compound  space group  functional  remark  result
SnHf2S4Se2  P3m1, trigonal  SevenNet-l3i5+D3(BJ) (machine-learned potential)  without LO-TO splitting  highest Γ-point phonon frequency 327 cm-1
Sn2Ge5C  Cmm2, orthorhombic  PET-MAD-S 1.6 (machine-learned potential)  -  bulk modulus B 72 GPa
CuWTi  I4mm, tetragonal  GGA-PBEsol  -  product of resistivity and electron mean free path in the ab plane 8.774 10⁻¹⁶ Ω m²; ρλ along the c-axis 11.02 10⁻¹⁶ Ω m²
Ga2Al3As4Bi  R3m, rhombohedral  r²SCAN  -  density 4.933 g cm⁻³; average nearest-neighbour interatomic distance 2.481 Å; lattice constant a 4.104 Å; unit-cell parameter c 50.48 Å; average Bi-site bond length (4 nearest neighbors) 2.657 Å